Simulation summary

1. O vacancy near the amorphous HfO₂/amorphous In₃GaZn₂O₈ interface, 1.7 Å into the amorphous In3GaZn2O8 from interface 1, at a site bonded to 1 Ga + 2 In + 1 Zn: HISS (remark: one site in one model; a metastable level in HSE06; the same calculation in HSE06 missed its lab check) (+1/0) charge transition level above the VBM of amorphous In₃GaZn₂O₈ 1.97 eV
2. V_O + 2 H near the a-Al₂O₃/a-In₃GaZn₂O₈ interface, 5.2 Å into the amorphous Al2O3 from interface 1: HISS (remark: one site in one model; one charge is only metastable; the same calculation in HSE06 missed its lab check) (+2/+1) charge transition level above the VBM of amorphous In₃GaZn₂O₈ 6.03 eV, (+2/0) charge transition level above the VBM of amorphous In₃GaZn₂O₈ 4.05 eV